DFT results

## Fe₅Al₆ in Immm, (100)-oriented surface
DFT-r2SCAN results
γ_surf: 1.7 J/m^2

## Sr₂CdF₆ in I4/mmm, (103)-oriented surface
r2SCAN+rVV10 results
γ_surf: 0.5 J/m^2

## Zr₃Pt₂CuIn₂Sb in I-4m2, (110)-oriented surface
DFT-r2SCAN results
γ_surf: 1.8 J/m^2

## CoGeAs in P2₁/c, (011)-oriented surface
DFT-r2SCAN results
γ_surf: 1.2 J/m^2

## NiAs2O4 in P42/mbc, (110) surface
r2SCAN+U+rVV10 results
γ_surf: 0.5 J/m^2

## Co2O3 in R-3c, (0001) surface, no spin
r2SCAN+U results
γ_surf: 2.3 J/m^2

## Li₆MgTe₄ in P6₃mc, (0001)-oriented surface
DFT-r2SCAN results
remark: perhaps lowered by a distortion
γ_surf: 0.3 J/m^2

## La₂₃TcO₂₄(O₂)₁₂ in Pm, (10-1)-oriented surface
DFT-r2SCAN results
remark: perhaps lowered by a distortion
γ_surf: 0.5 J/m^2

## aktashite (Cu₆Hg₃As₄S₁₂), (11-20)-oriented surface
DFT-r2SCAN results
γ_surf: 0.4 J/m^2

## NdNiIn in P-62m, (10-10)-oriented surface, spin-paired calculation
DFT-r2SCAN results
γ_surf: 1.3 J/m^2

## SnTaO4 in C2/c, (100) surface
DFT-r2SCAN results
γ_surf: 0.5 J/m^2

## RbLaIr4Si4 in P4/mmm, (001) surface
DFT-r2SCAN results
γ_surf: 0.4 J/m^2